{"compound": "TaV4Sb4", "space_group": "I4/m", "method": "r2SCAN+rVV10", "density [g/cm³]": 8.26, "energy above competing phases [meV/atom]": 37, "cohesive energy [eV/atom]": 4.59, "states at Fermi level [per eV per atom]": 0.43}
{"compound": "LaCF", "space_group": "C2/m", "method": "r2SCAN", "density [g/cm³]": 5.67, "energy above competing phases [meV/atom]": -23, "cohesive energy [eV/atom]": 6.36, "states at Fermi level [per eV per atom]": 0.26}
{"compound": "Zr2TiN", "space_group": "Immm", "method": "r2SCAN", "density [g/cm³]": 5.99, "energy above competing phases [meV/atom]": 31, "cohesive energy [eV/atom]": 6.24, "states at Fermi level [per eV per atom]": 0.60}
{"compound": "Mg2ZnS3", "space_group": "Cmc21", "method": "r2SCAN+rVV10", "density [g/cm³]": 2.72, "energy above competing phases [meV/atom]": 42, "cohesive energy [eV/atom]": 3.83}
{"compound": "Ir2HfSi", "space_group": "Pnma", "method": "r2SCAN", "density [g/cm³]": 15.98, "energy above competing phases [meV/atom]": 38, "cohesive energy [eV/atom]": 7.30, "states at Fermi level [per eV per atom]": 0.54}
{"compound": "PZT 25/75", "space_group": "I4mm", "method": "HSE06", "density [g/cm³]": 7.54, "energy above competing phases [meV/atom]": 23}
{"compound": "Y2RuGe2", "space_group": "C2/m", "method": "LDA", "density [g/cm³]": 7.20, "states at Fermi level [per eV per atom]": 0.64}
{"compound": "LiBi", "space_group": "Fm-3m", "experiment": "LiBi (tetragonal, P4/mmm): density = 7.43 g/cm³ (X-ray)", "method": "r2SCAN+rVV10", "density [g/cm³]": 7.65, "energy above competing phases [meV/atom]": 356, "cohesive energy [eV/atom]": 2.15, "states at Fermi level [per eV per atom]": 0.61}